DFT results

amorphous Y0.83Sr0.17O0.593N0.548 was studied in r2SCAN meta-GGA (remark: a learned potential made the glass), where its static dielectric constant equals 19.5.
amorphous 26.7La2O3-26Al2O3-47.3SrO (mol%) was studied in r2SCAN meta-GGA (remark: a learned potential made the glass), where its static dielectric constant equals 16.4.